Calculated properties

1. gas-phase Nb(SH)$_{4}$ fragmentation yielding Nb(SH)$_{3}$ and SH: r²SCAN-D4//ωB97X-D3(BJ) (remark: not checked against measurements) bond dissociation energy at 0 K 3.52 eV
2. freestanding (010)-oriented monoclinic Hf$_{0.5}$Zr$_{0.5}$O$_{2}$ (P21/c) thin film with a thickness of 3 cation layers, alternating Hf/Zr atomic layers, clean surfaces: r²SCAN+rVV10 (remark: not checked against measurements; it may have no barrier to the lower form; only metastable) mean bond length of O bound to 2 cations (at the face with the lower vacuum level) 1.97 Å, mean Bader charge of O bound to 2 cations (at the face with the lower vacuum level) -1.23 e, mean bond length of O bound to 3 cations (at the face with the lower vacuum level) 2.12 Å, mean Bader charge of O bound to 3 cations (at the face with the lower vacuum level) -1.34 e